| formula | system | functional | remark | result |
|---|---|---|---|---|
| MnP-type NiSi(010) / about 10 Å of melt-quenched TaN / MnP-type NiSi(010) junction | the lowest in energy of 3 small samples, listed from the bottom up, close-packed rows parallel | DFT-r2SCAN | a learned potential made the glass | average Bader charge of N atoms in the interlayer -1.69 e; average Bader charge of Ta atoms in the interlayer 1.80 e |
| reaction MoOF4(g) + 3 CH3CH2OH(g) → Mo(s) + 3 CH3CHO(g) + H2O(g) + 4 HF(g) | - | rev-vdW-DF2 | this method missed its lab check, putting depositions too far uphill | ZPE-uncorrected reaction energy (electronic energies only) 3.90 eV; Gibbs reaction energy at 200 °C, all gases at 1 bar each 0.75 eV; Gibbs reaction energy at 300 °C, all gases at 1 bar each 0.18 eV; Gibbs reaction energy at 400 °C, all gases at 1 bar each -0.40 eV |
| MoSi2 film grown by thermal ALD from successive Mo(PF3)6, SiH4 and H2 exposures, in that order, on Si-terminated tetragonal-phase MoSi2(112) | doses: 10 Pa for 2 s then 100 Pa for 10 s then 100 Pa for 10 s, with 5 s purges | a mean-field microkinetic model on RPBE//rev-vdW-DF2 (worse than guessing on published processes) | this model missed its lab check; saturation is unsure, as dense layers rebuild the surface; no growth of MoSi2; that may be false, as this functional puts deposition too far uphill | net growth per cycle (GPC) of Mo at 100 °C 0.00 atoms/nm²; net growth per cycle (GPC) of Si at 100 °C 0.00 atoms/nm²; net growth per cycle (GPC) of Mo at 200 °C 0.00 atoms/nm²; net growth per cycle (GPC) of Si at 200 °C 0.00 atoms/nm²; net growth per cycle (GPC) of Mo at 300 °C 0.00 atoms/nm²; net growth per cycle (GPC) of Si at 300 °C 0.00 atoms/nm² |
| CH3C(CH2)CH2(ads) on nitrogen-terminated ε-TaN(10-11) | - | rev-vdW-DF2 | - | q_Bader(ads) -1.06 e; adsorption-induced work function shift Δφ for a surface area of 1.12 nm² per adsorbate -0.28 eV; harmonic ν_max of the adsorbate 3031 cm-1 |
| Mo(CO)3* on Si-terminated Mo3Si(110) | - | optB88-vdW//rev-vdW-DF2 | the same calculation in rev-vdW-DF2 missed its lab check | formation energy relative to Mo(s), CH4(g), H2O(g) and H2(g) 3.63 eV |
| α-quartz SiO2 | C_O, net spin 2 μB at charge 0 and 1 μB at charge -1 | DFT-r2SCAN | such values missed their lab check | PL band width W(0 K) for electron capture by the 0 state 0.67 eV; luminescence band width at 0 K for capture of a hole by the defect with charge -1 0.67 eV |
| gas-phase dissociation Mo(NtBu)2H → Mo(NtBu)H + NtBu | - | ωB97M-V//ωB97X-D3(BJ) | not checked against measurements; the double hybrid and the other functionals disagree | D_0 4.67 eV |
| gas-phase fragmentation of the NbCl3⁻ anion to Cl⁻ and neutral NbCl2 | - | ωB97M-V//ωB97X-D3(BJ) | not checked against measurements | E_diss at 0 K 2.90 eV |